First-principles data

1. TiPdNi2Ge2 in P4mm: optB88-vdW D(E) averaged from about 0.4 eV below to about 0.4 eV above E_F 0.931 states/eV per atom, spin polarization ratio near the Fermi energy -0.56 %, maximum site-projected spin moment 0.030 μB
2. RhIr3 in Fmmm: HSE06 D(E) averaged from about 0.4 eV below to about 0.4 eV above E_F 0.762 states/eV per atom
3. MgRuSi4 in Fmmm, neutral Si interstitial, 24-atom cell: LDA (remark: doubtful: the cell, or its vacuum, may be too small for this result) D(E) averaged from about 0.4 eV below to about 0.4 eV above E_F 0.257 states/eV per atom
4. Hf2Ti3Ge4 in P21/c: PBEsol D(E) averaged from about 0.4 eV below to about 0.4 eV above E_F 0.601 states/eV per atom
5. SnSi6C4Ge3 in Cm, neutral carbon vacancy (site 1 of 4), 42-atom supercell: HSE06 (remark: doubtful: a label or description may not fit the structure that was computed) D(E) averaged from about 0.4 eV below to about 0.4 eV above E_F 0.142 states/eV per atom
6. TaSi2 in P3112, substitutional beryllium on the silicon site, 1/18 substitution: r²SCAN+SOC D(E) averaged from about 0.4 eV below to about 0.4 eV above E_F 0.259 states/eV per atom
7. Nb2Mo2S7Se in P3m1, substitutional bromine on the sulfur site (site 1 of 7), 1/21 substitution: r²SCAN D(E) averaged from about 0.4 eV below to about 0.4 eV above E_F 0.331 states/eV per atom
8. A15 Mo3Ge in Pm-3n, substitutional zirconium on the molybdenum site, 1/24 substitution: vdW-DF3-opt2 D(E) averaged from about 0.4 eV below to about 0.4 eV above E_F 0.504 states/eV per atom
9. Au2Si in Fm-3m, In substituting for Si, 1 in 16: PBEsol D(E) averaged from about 0.4 eV below to about 0.4 eV above E_F 0.366 states/eV per atom
10. ScTe in P63/mmc, substitutional zirconium on the scandium site, 1/16 substitution: HISS D(E) averaged from about 0.4 eV below to about 0.4 eV above E_F 0.473 states/eV per atom
11. CuPd7Ag10 in P-1, close pair: HSE06 D(E) averaged from about 0.4 eV below to about 0.4 eV above E_F 0.223 states/eV per atom
12. Sr2CuO3 in Immm, substitutional palladium on the copper site, 1/5 substitution: WC D(E) averaged from about 0.4 eV below to about 0.4 eV above E_F 0.110 states/eV per atom
13. Ni4AuS8 in F-43m: HSE06 D(E) averaged from about 0.4 eV below to about 0.4 eV above E_F 0.391 states/eV per atom
14. Ti2Nb4Co7 in R3m, substitutional tantalum on the titanium site (15-fold site), 1/8 substitution: r²SCAN D(E) averaged from about 0.4 eV below to about 0.4 eV above E_F 1.064 states/eV per atom, spin polarization ratio near the Fermi energy -5.34 %, maximum site-projected spin moment 1.836 μB
15. MgSc3N in Pm-3m: LDA D(E) averaged from about 0.4 eV below to about 0.4 eV above E_F 0.943 states/eV per atom
16. TiNb4WC4 in P-1, neutral niobium vacancy (site 2 of 2), 30-atom supercell: r²SCAN+SOC D(E) averaged from about 0.4 eV below to about 0.4 eV above E_F 0.372 states/eV per atom
17. CaPt4Ge2 in P42/mnm, neutral interstitial hydrogen, 28-atom supercell: PBEsol D(E) averaged from about 0.4 eV below to about 0.4 eV above E_F 0.402 states/eV per atom
18. Pt5AgSi in P4/mmm, neutral silicon vacancy, 28-atom supercell: HSE06 D(E) averaged from about 0.4 eV below to about 0.4 eV above E_F 0.562 states/eV per atom
19. CaLa5Au6 in C2/m, neutral calcium self-interstitial, 24-atom supercell: LDA D(E) averaged from about 0.4 eV below to about 0.4 eV above E_F 0.846 states/eV per atom
20. D0c Pt3Al, substitutional nickel on the platinum site (site 1 of 2), 1/24 substitution: PBEsol D(E) averaged from about 0.4 eV below to about 0.4 eV above E_F 0.571 states/eV per atom
21. Mg4YAu5 in P4/mmm: SOGGA11 D(E) averaged from about 0.4 eV below to about 0.4 eV above E_F 0.370 states/eV per atom
22. HfGaS in P4/nmm, neutral S interstitial, 48-atom cell: HSE06 D(E) averaged from about 0.4 eV below to about 0.4 eV above E_F 0.193 states/eV per atom
23. YRuP in P-62m, substitutional nickel on the ruthenium site, 1/9 substitution: r²SCAN+rVV10 D(E) averaged from about 0.4 eV below to about 0.4 eV above E_F 0.354 states/eV per atom
24. Hf2ZrTaS8 in C2/m, neutral zirconium-on-hafnium antisite defect, 36-atom supercell: HSEsol D(E) averaged from about 0.4 eV below to about 0.4 eV above E_F 0.271 states/eV per atom